[HSE06@PBE] K2SnCl6 [P21/c], +1.6% biaxial strain in the (010) plane: computed Eg (direct) = 4.251 eV
[MEAM (force field)] tetragonal FeNi₂ [I4/mmm]: Hill shear modulus = 70.00 GPa, polycrystalline Young's modulus (Hill) = 185.7 GPa, C11 = 347.1 GPa, C12 = 78.78 GPa, C13 = 109.3 GPa, C33 = 311.4 GPa
[PBE+D3(BJ)] trigonal HfZrS₂Se₂ [P3̄m1], -1% equibiaxial strain in (0001): lattice strain perpendicular to the (0001) planes = 0.553 %
[GFN1-xTB (tight binding)] trigonal NbWS₂Se₂ [P3m1], -2.4% biaxial (0001) strain at constant perpendicular cell length: near-Fermi-level density of states (DOS, window half-width ≈ 0.2 eV) = 0.753 states/eV per atom, strain energy per atom = 10.88 meV per atom, mean in-plane stress σ∥ (positive = tensile) = -4.489 GPa